DFT results

- lithium zirconium oxide LiZr2O2 [R-3m], (01-18)-oriented surface: r2SCAN workfunction 3.02 eV
- Fe4N3 [I4/mmm], (101) surface: r2SCAN workfunction 4.60 eV
- yttrium lead tin germanide YPbSnGe [Cmcm], (010)-oriented surface: LDA workfunction 4.23 eV
- iron cobalt phosphide FeCoP [Pnma], (001)-oriented surface: r2SCAN workfunction 4.48 eV
- titanium carbide Ti7C6 [R-3m], (0001)-oriented surface: r2SCAN workfunction 3.65 eV
- molybdenum iron silicide MoFeSi [F-43m], (100)-oriented surface, without spin polarization: r2SCAN workfunction 4.01 eV
- strontium beryllium zinc silicide Sr3Be2ZnSi3 [Cmcm], (112)-oriented surface: r2SCAN workfunction 3.20 eV
- Sc5Pd4Pt5ZnSn4 [Imm2], (010) surface: r2SCAN workfunction 3.99 eV
- titanium tungsten carbide Ti4WC5 [I4/m], (001)-oriented surface: r2SCAN workfunction 3.89 eV
- Ta-Nb-W-Re compound TaNbWRe [F-43m], (110)-oriented surface: r2SCAN workfunction 4.65 eV
- FeCoB8 [P2/m], (111) surface: r2SCAN workfunction 5.03 eV
- Zr-Sn compound ZrSn [Cmcm], (101)-oriented surface: r2SCAN workfunction 4.25 eV
- Zr3Al [Pm-3n], (210) surface: r2SCAN workfunction 3.86 eV
- Ni-Cu-Bi compound NiCuBi2 [P-3m1], (02-21)-oriented surface, without spin polarization: r2SCAN workfunction 4.24 eV
- silver hafnium titanium sulfide AgHfTi2S6 [P-31m], (2-1-11)-oriented surface: r2SCAN workfunction 5.01 eV
- Ti5Si4 [P41212], (201) surface: r2SCAN workfunction 4.18 eV
- magnesium rhodium iridium oxide MgRhIr2O8 [Immm], (010)-oriented surface: r2SCAN workfunction 6.47 eV
- (11-20) La3Th2Si3C surface [P63/mcm]: r2SCAN workfunction 3.23 eV
- LaNiC2 [Amm2], (100) surface, no spin: PBEsol workfunction 2.34 eV
- Ta10C9 [C2/m], (011) surface: r2SCAN workfunction 3.66 eV
- (001) Ti11Ge4N18 surface [C2/m]: r2SCAN workfunction 5.01 eV
- (100) γ-Cu5Zn8 surface: r2SCAN workfunction 4.52 eV
- ThAl2Ge2 [P-3m1], (01-13) surface: r2SCAN workfunction 3.94 eV
- Y2Pd [I4/mmm], (001) surface: r2SCAN workfunction 3.49 eV
- Zr2IrAu2Zn [Amm2], (010) surface: LDA workfunction 4.69 eV
- Y-Ir-Pd compound Y3IrPd3 [R-3], (14-50)-oriented surface: r2SCAN workfunction 3.62 eV
- sodium niobium nitride NaNb3N4 [P-3m1], (01-11)-oriented surface: r2SCAN workfunction 3.14 eV
- HfW7 [C2/m], (021) surface: r2SCAN workfunction 4.41 eV
- Mn-Ni-Al compound MnNi3Al4 [P4/mmm], (104)-oriented surface: r2SCAN workfunction 4.77 eV
- Mg-Be-Ga compound MgBeGa [Pnma], (101)-oriented surface: r2SCAN workfunction 3.65 eV
- Co2Ir3 [C2/m], (112) surface: r2SCAN workfunction 5.23 eV
- hafnium nickel silicide HfNi4Si2 [P42/mnm], (211)-oriented surface, without spin polarization: r2SCAN workfunction 4.67 eV